DFT results

Calculations on the point defect Ge_Ga (site 2 of 2) in In3Ga2AsSb4 (C2) (1 in 6) with HSE06 yield a calculated gap between filled and empty levels of 0.000 eV.

Calculations on B substituting for Ge (site 2 of 3) in SnGe3Te4 (Pm) (1 in 12) with HSE06 yield a calculated gap between filled and empty levels of 0.131 eV, a net spin moment of the cell of 1 μB and a largest spin moment on one atom of 0.343 μB.

With HSE06, we obtain for the point defect Te_Sn in NaCl-type SnSe (1 in 16) a calculated gap between filled and empty levels of 0.000 eV.

With WC, we obtain for Te substituting for P in pyrite-type PtP2 (Pa-3) (1 in 32) a calculated gap between filled and empty levels of 0.000 eV.

Calculations on chalcopyrite ZnSnAs2 (I-42d) with PBEsol yield a calculated gap between filled and empty levels of 0.023 eV.

With HSE06, we obtain for the point defect Pb_Te (next to 3 As) in Ge2As2Te5 (P-3m1) (20% Pb) a calculated gap between filled and empty levels of 0.000 eV.

With HSE06, we obtain for Mn substituting for Nb (site 1 of 2) in Nb3Ni5Sb5 (C2) (1 in 6) (remark: doubtful: the moment doesn't fit the electron count, so bands are partly filled on this k-mesh) a calculated gap between filled and empty levels of 0.000 eV, a net spin moment of the cell of 3 μB and a largest spin moment on one atom of 4.169 μB.

With HSE06, we obtain for the point defect Sb_Cd in CdSnZn2Te4 (I-4) (1 in 4) a calculated gap between filled and empty levels of 0.000 eV.

Calculations on the neutral point defect Te_Mn in RbCuMnTe2 (Imm2) (30-atom cell) with PBEsol (remark: doubtful: it relaxed to a cell whose proportions differ from the given one's by over 8%) yield a calculated gap between filled and empty levels of 0.096 eV.

Calculations on Cu2CdSnS2Se2 (C2) with PBE0+SOC yield a calculated gap between filled and empty levels of 1.611 eV.

Calculations on the point defect Pt_Ta in TaAs (I4_1md) (1 in 18) with HSE06 yield a calculated gap between filled and empty levels of 0.000 eV.

With HSE06, we obtain for the point defect Cl_Te in Hg3Se2Te (Cc) (1 in 6) a calculated gap between filled and empty levels of 0.000 eV.

Calculations on P substituting for O (4-fold site) in LaSbO4 (C2/c) (1 in 16) with HISS yield a calculated gap between filled and empty levels of 2.011 eV, a net spin moment of the cell of 1 μB and a largest spin moment on one atom of 0.490 μB.

Calculations on the neutral point defect Ta_Ga in TaNiGa (F-43m) (24-atom cell) with DD-RSH-CAM yield a calculated gap between filled and empty levels of 0.054 eV, a net spin moment of the cell of 2.002 μB and a largest spin moment on one atom of 0.559 μB.

With PBEsol, we obtain for the point defect In_Ge in chalcopyrite CdGeAs2 (I-42d) (1 in 8) a calculated gap between filled and empty levels of 0.000 eV.

With DD-RSH-CAM, we obtain for the neutral point defect V_Lu (site 2 of 2) in Lu2TaNbO8 (P2) (24-atom cell) a calculated gap between filled and empty levels of 3.198 eV, a net spin moment of the cell of 3 μB and a largest spin moment on one atom of 0.696 μB.